Terbium at the sodium position in rhombohedral NaSmSe₂ (R3̄m, no. 166) was studied in HSE06 (remark: further charges may be stable; 4f levels left out), where its (2+/+) CTL above the VBM equals 2.40 eV, its (2+/+) CTL below the CBM equals 0.14 eV, its (+/0) CTL above the VBM equals 2.50 eV and its (+/0) CTL below the CBM equals 0.04 eV.

Within HSE06, a (201) slab of melilite-type Sr₂ZnGe₂OS₆ (S termination above S, from the bulk band edges) is found to have an EA of 3.53 eV.

Within r²SCAN, a (100) slab of triclinic FeMo₃S₄ (P1̄, no. 2) (Fe termination above S) is found to have a tensile surface stress τ averaged over in-plane directions of -1.3 N/m.

Zinc at the gallium position next to a gallium vacancy defect in wurtzite gallium mononitride was studied in HSE06 (remark: Zn_Ga–v_Ga(0) can rearrange into a lower defect; the host may rearrange around Zn_Ga–v_Ga(0); Zn_Ga–v_Ga can rearrange into a lower defect), where its pair binding energy ((Zn_Ga–Vac_Ga)⁰ from Zn_Ga⁻ + Vac_Ga⁺, energy cost of separating the pair) equals 0.84 eV.

Within r2SCAN with HSE06 band edges, Co vacancy in YCoO3 (Pnma) (remark: further charges may be stable) is found to have a ZPL position for electron capture by a center of charge -2 of 2.31 eV, an E_rel (e⁻ capture at q = -2) of 0.49 eV, an average vibrational quantum for electron capture by a centre of charge -2 of 66 meV, a lower bound on the HR factor for electron capture at charge -2 of 7.5, a classical electron capture barrier for charge state -2 of 1.67 eV and an emission peak energy for radiative electron capture in charge state -2 of 1.82 eV.

A (102̄) slab of monoclinic K₂Na₂IrO₄ (P2₁/c, no. 14) (K termination above Na) was studied in r²SCAN, where its surface energy equals 0.45 J/m².

N on Se's site in OsSbSe (P21/c) was studied in r2SCAN with HSE06 band edges (remark: further charges may be stable), where its ZPL position for electron capture by a center of charge 0 equals 1.07 eV, its E_rel (e⁻ capture at q = 0) equals 0.28 eV, its average vibrational quantum for electron capture by a centre of charge 0 equals 47 meV, its lower bound on the HR factor for electron capture at charge 0 equals 6.0, its classical electron capture barrier for charge state 0 equals 0.56 eV and its emission peak energy for radiative electron capture in charge state 0 equals 0.79 eV.

Within r2SCAN with HSE06 band edges, Ho on Li's site in Li3HoSb2 (P-3m1) (site 1a at 0 0 0, in the growth that favours it most) (remark: further charges may be stable) is found to have a formation energy ΔE_f with the Fermi level at the center of the bandgap of 0.67 eV.

A (101) slab of tetragonal Ba₄Zr₃TiO₁₂ (P4/mmm, no. 123) (O (out of ZrO₂) termination above Ba (out of BaO), O (out of TiO₂), Ba (out of BaO) and ZrO₂, from the bulk band edges) was studied in HSE06, where its EA equals 1.82 eV.

Within r²SCAN, a (001) slab of monoclinic RhSbP (P2₁/c, no. 14) (Sb termination above P) is found to have an outward relaxation of surface Sb atoms relative to the slab center of -0.06 Å.

Indium at the cadmium position in tetragonal Mg₆CdZnO₈ (P4/mmm, no. 123) was studied in r2SCAN with HSE06 band edges (remark: further charges may be stable), where its (+/0) CTL above the VBM equals 2.94 eV and its (+/0) CTL below the CBM equals 0.02 eV.

Within r²SCAN, a (011) slab of orthorhombic LaGaOS₂ (Pbcm, no. 57) (GaS termination above La) is found to have a tensile surface stress τ averaged over in-plane directions of 0.0 N/m.

A sulfur vacancy defect in monoclinic Ga₄SnS₇ (Pc, no. 7) (Wyckoff position 2a (0.36, 0.42, 0.69)) was studied in r2SCAN with HSE06 band edges, where its unpaired-electron count n_unp at a net charge of +2 equals 0.00, its unpaired-electron count n_unp at a net charge of 0 equals 0.00, its unpaired-electron count n_unp at a net charge of -1 equals 1 and its unpaired-electron count n_unp at a net charge of -2 equals 0.00.

A (103) slab of tetragonal LuNi₂Si₂ (I4/mmm, no. 139) (Ni termination above Si) was studied in r²SCAN, where its surface energy equals 1.65 J/m².

Within r2SCAN with HSE06 band edges, a nitrogen antisite on the gallium site in cubic Ga₃AlN₄ (P4̄3m, no. 215) is found to have an unpaired-electron count n_unp at a net charge of +2 of 0.00, an unpaired-electron count n_unp at a net charge of +1 of 1, an unpaired-electron count n_unp at a net charge of 0 of 0.00 and an unpaired-electron count n_unp at a net charge of -1 of 1.

A chemically disordered alloy of Hg₀.₅Mn₀.₅Se (F4̄3m, no. 216) was studied in r2SCAN+rVV10, where its average nearest-neighbor distance d(Hg–Se) equals 2.66 Å and its average nearest-neighbor distance d(Mn–Se) equals 2.52 Å.